[r2SCAN] Hf2TiC2 in C2/m: volume = 14.0 Å³/atom
[HSE06] ScZr2Zn6, (10-10) film, about 13 Å thick ({11-20} on the underlying hexagonal axes), with In for the outermost Zn: work function = 4.47 eV
[HSE06] wurtzite CdO in P63mc: calculated smallest direct gap = 1.101 eV [experiment: CdO (Fm-3m): smallest direct gap 2.35 eV (295 K)]
[r2SCAN] beryllium diphosphide in C2/c, antimony at the phosphorus position (site 2 of 5), 3.12% Sb-doped: calculated widest gap near the Fermi level = 1.019 eV, calculated gap between filled and empty levels = 1.019 eV
[PBEsol] NaBH3 (1 1 0) in P-1, 11.2 Å thick: surface energy = 0.17 J/m2
[HISS] Na5GaGe2 in P21/m, (100) surface, 11.1 Å film: ionization potential = 2.60 eV
[PET-OMat-S (machine-learned potential)] Ga5InTeSe5, neutral missing selenium atom (site 1 of 5) in a sheet, vs. pure elements, 36 atoms/cell: formation energy = 2.40 eV
[MN15] ZrSnCl6 in R-3, copper at the tin position, 1 out of 4 (remark: doubtful: the cells may differ in a second way, such as a distortion that only some of them made, so their differences needn't come from the stated change): calculated widest gap near the Fermi level = 3.577 eV, calculated gap between filled and empty levels = 3.577 eV
[HSE06] Cu2NiPd (10-10) in R-3m, 6.0 Å thick: magnetic moment = 0.22 μB/atom
[r2SCAN+SOC] Sn2Mg6Sr in P4/mmm, neutral missing magnesium atom (site 3 of 3), vs. pure elements, 36 atoms/cell (remark: doubtful: it includes the strain energy of another functional's geometry): formation energy = 0.90 eV
[PET-OMat-S (machine-learned potential)] Be4FeSi in F-43m, Mn substituting for Fe, 1 in 8: substitution energy = 0.21 eV
[PBEsol] CrPt2Al in P4/mmm: lattice constant a = 3.961 Å, lattice constant c = 3.627 Å